DFT results

WAl5 in P6322, Au substituting for Al (site 1 of 3), 1 in 30 / r²SCAN / cell parameter a: 4.899 Å / c-axis length: 8.783 Å / mean dopant–neighbour distance over the 12 closest atoms: 2.802 Å / ΔV/V (per-atom volumes): 0.686 %
Ag2Cr2TiSe6 in P-31m, (10-10) surface, 10.8 Å film / HSE06 / largest local spin magnetic moment μ_spin: 3.159 μ_B
Cr23C6 in Fm-3m, No. 225, lithium-on-chromium substitution (12-fold site), 1 in 23 / PBEsol / substitution energy E_sub: 0.07 eV
CoPtNi2 in I4/mmm, No. 139, (100) face, 5.4 Å film / HSE06 / magnetic moment per atom: 1.14 μB/atom
Mo4BSi in P4/mcc, (101) surface, 3.7 Å film / PET-OMAD-S (machine-learned potential) / surface energy: 2.82 J/m^2
Nb6RuAu in Pm-3, No. 200, neutral niobium vacancy, 32-atom cell / BEEF-vdW / DOS within ~0.4 eV of E_F: 0.918 states/eV per atom
PtCuAl3 in P3m1, No. 156, (11-20) face, 8.4 Å film / r²SCAN / average distance from each atom to its closest neighbor: 2.480 Å / film thickness (nucleus to nucleus): 6.454 Å / shortest nearest-neighbor distance: 2.443 Å
Au6CuAl2 in Fmmm, (010) surface, 11.2 Å film / WC / work function Φ: 4.70 eV
K2Na2ThO4 in C2/m, No. 12 / PBEsol / electron effective mass: 0.57 mₑ
SrRhAs in P6_3/mmc, No. 194, neutral arsenic vacancy, 24-atom cell / HSE12 / DOS within ~0.4 eV of E_F: 0.552 states/eV per atom
Ir2Cu3Al5 in C2/m, neutral Al-on-Ir antisite, 30-atom cell / v2-sregTM / DOS within ~0.4 eV of E_F: 0.276 states/eV per atom
BaZn2Bi2 in P-3m1 / HSE06 (remark: doubtful: it includes the strain energy of another functional's geometry) / formation energy from the elements: -0.47 eV/atom